Calculated properties

Task: estimate the r2SCAN+rVV10 result for a loss peak (mostly the O-H stretch of hydrogen-bonded OH bonded to Si; the higher in wavenumber of 2 such) in the infrared difference spectrum (after less before, reacting groups only, field normal to the surface, 20 cm-1 line width) of the step O-Mo(NMe2)3* → O-MoH(NMe2)2* + MeN=CH2 (earlier: Mo(NMe2)4 binds at O-H and loses NMe2 as HNMe2) on hydroxylated (101) face of α-cristobalite SiO2 with 4.9 OH nm⁻² present as single silanols (simulation cell of 1.6 nm²) (remark: not checked against measurements; the product may have lower forms).
Answer: IR band strength lost per cell, taken as that of one line with the same peak amplitude 14 km/mol